First-principles data

## ZnTi6N4 (space group P63/mmc)
r2SCAN results
volumetric mass density: 5.32 g/cm^3
energy relative to competing phases: 66 meV atom⁻¹
cohesive energy: 5.92 eV per atom
total density of states (TDOS) at EF: 0.59 per eV per atom

## iridium germanide Ir2Ge3 (space group R-3c), (11-20) face
r2SCAN results
surface energy per unit area: 1.21 J/m²

## titanium selenide Ti3Se (space group Cmcm)
r2SCAN results
net magnetic moment μ: 0.00 μB/atom

## VRe2O9 (space group Cmc21)
r²SCAN+rVV10 results
shear modulus μ: 25 GPa
Young's modulus (Y): 61 GPa

## defect chalcopyrite zinc gallium selenide
HSE06 results
calculated electronic band gap: 2.52 eV
experiment: band gap = 2.2 eV (defect chalcopyrite, 298 K, approximate)

## GdAsO3 (space group P2_1/c)
r2SCAN results
shear modulus μ: 42 GPa
Young's modulus (Y): 109 GPa

## CaPdBi (space group Pnma)
r²SCAN, quasi-harmonic to first order results
direction-averaged linear expansion coefficient αL(300 K) computed with the r2SCAN functional: 16.9 ×10⁻⁶ K⁻¹
mean linear CTE (300–1000 K, r2SCAN): 17.4 ×10⁻⁶ K⁻¹
average Grüneisen parameter at 300 K (r2SCAN): 1.88
thermal pressure coefficient αK_T at 300 K calculated with r²SCAN: 3.15 MPa/K

## BaCd intermetallic (space group Pm-3m)
r2SCAN results
ΔHf: -0.35 eV per atom

## In2SiTe (space group I-42d)
HSE06 results
calculated electronic band gap: 1.10 eV

## TbRhO3 (space group Pnma), (301) surface
r²SCAN+U results
remark: may be polar
surface energy per unit area: 1.95 J/m²

## Li2Ca2Ta3O10 (space group I4/mmm)
r2SCAN results
shear modulus μ: 75 GPa
Young's modulus (Y): 190 GPa

## barium lanthanum sulfide Ba5La3S8 (space group R-3m)
r2SCAN results
compression modulus: 58 GPa